First-principles data

compound; symmetry; system; theory; calculated widest band gap in the vicinity of the Fermi level [eV]; calculated energy gap between occupied and unoccupied states [eV]
KAuBr6; P-1; V_K (q = 0), calculated in a cell of 32 atoms; DFT (LDA); 0.994; 0.000